{"compound": "amorphous Al₂O₃ bearing 7.2 OH groups per square nanometer", "system": "I atom (bonded to Si; accepting an H bond from O; one of 3 alike) of intact adsorbed SiI4, areal coverage of 0.90 per square nanometer", "method": "r²SCAN+rVV10", "remark": "one small patch, and a learned potential made the glass; the surface is metastable, as it has a lower form; at best metastable, as a reacted form is lower", "bond length I-Si [Å]": 2.54, "hydrogen-bond length from H to its acceptor (accepted from O) [Å]": 2.76, "height above the adsorbate-free surface's top heavy atom [Å]": 1.0}
{"compound": "gaseous diiodosilane (SiH2I2)", "system": "I atom (bonded to Si; one of 2 alike), isolated-molecule calculation", "method": "r²SCAN+rVV10", "bond length I-Si [Å]": 2.44}